Calculated properties

Q: What does DFT (r2SCAN) give for TaNiRhPt (I-4m2)?
A: The reflection dip wavelength λ<sub>dip</sub> is 700 nm and the dip reflectivity R<sub>dip</sub> is 49 %.

Q: What does DFT (r2SCAN) give for SrAgAl<sub>3</sub> (No. 63)?
A: The formation energy per atom is -0.30 eV/atom.

Task: estimate the DFT (r2SCAN) result for KGaAs<sub>2</sub>O<sub>7</sub> (No. 2).
Answer: electron effective mass at 16° from the normal to the ac plane 0.44 m_0, m<sub>e</sub>* at 11° from [10−1] 0.45 m_0 and m<sub>e</sub>* at 13° from [1−11] 0.49 m_0

Task: estimate the DFT (r2SCAN) result for WRu<sub>6</sub>Al<sub>5</sub> (No. 65).
Answer: electron occupation of the 5d subshell per tungsten atom 4.5, band center ε_5d − E<sub>F</sub> of occupied W states -3.70 eV, electron occupation of the 4d subshell per ruthenium atom 7.5, band center ε_4d − E<sub>F</sub> of occupied Ru states -2.36 eV, electron occupation of the 3p subshell per aluminum atom 2.0 and band center ε_3p − E<sub>F</sub> of occupied Al states -3.71 eV

Task: estimate the r2SCAN+rVV10 result for Y<sub>6</sub>Bi<sub>3</sub>SbAs<sub>2</sub> (No. 12).
Answer: average volume per atom 28.5 A^3/atom

Q: What does DFT (r2SCAN) give for Ru2PrSi2 (I4/mmm, #139)?
A: The average volume per atom is 17.5 A^3/atom.

Task: estimate the DFT (r2SCAN) result for Ba5SrPd (Immm).
Answer: formation energy per atom -0.17 eV/atom

Task: estimate the DFT (r2SCAN) result for Zr<sub>6</sub>CuIn<sub>2</sub> (No. 189).
Answer: average volume per atom 21.9 A^3/atom

Q: What does DFT (r2SCAN) give for KAg2F6 (P4/mmm)?
A: The average volume per atom is 16.4 A^3/atom.

Task: estimate the DFT (r2SCAN) result for GdPd<sub>2</sub>Ge<sub>2</sub> (No. 139).
Answer: magnitude of the Pd quadrupole coupling constant 29.3 MHz, highest-frequency Pd NQR line 8.78 MHz, V<sub>zz</sub>(Ge) 4.84 ×10²¹ V/m², EFG asymmetry parameter η at the Ge site 0.02, magnitude of the Ge quadrupole coupling constant 22.9 MHz and highest-frequency Ge NQR line 3.82 MHz

Task: estimate the r2SCAN+rVV10 result for KAs (No. 19).
Answer: ratio of bulk modulus to shear modulus 2.13, speed of longitudinal sound waves 3.25 km/s, transverse sound velocity 1.75 km/s, Debye sound velocity v<sub>D</sub> 1.95 km/s, Debye temperature θ<sub>D</sub> 186 K and κ<sub>ph</sub>,min 0.38 W/(m·K)

Task: estimate the DFT (r2SCAN) result for ordered Ba<sub>0.25</sub>Sr<sub>0.75</sub>O (No. 221).
Answer: electron effective mass m* 0.52 m_0

Q: What does DFT (r2SCAN) give for Tb<sub>2</sub>Ni<sub>3</sub>B<sub>6</sub> (No. 65)?
A: The reflectivity at 450 nm is 47 %, the reflectivity at 550 nm is 50 %, the reflectivity at 633 nm is 58 % and the reflectivity at 650 nm is 59 %.

Q: What does DFT (r2SCAN) give for B1 MgS?
A: The Bader partial charge averaged over Mg sites is 1.71 e and the Bader partial charge averaged over S sites is -1.71 e.

Task: estimate the DFT (r2SCAN) result for Ti<sub>2</sub>Ru<sub>5</sub>AlB<sub>2</sub> (No. 127).
Answer: reflectivity at 450 nm 53 %, reflectivity at 550 nm 54 %, reflectivity at 633 nm 53 % and reflectivity at 650 nm 52 %

Task: estimate the hybrid DFT (HSE06) result for CaMn<sub>2</sub>(P<sub>2</sub>O<sub>7</sub>)<sub>2</sub> (No. 1).
Answer: largest absolute integrated magnetization in any Mn atomic sphere 3.34 μB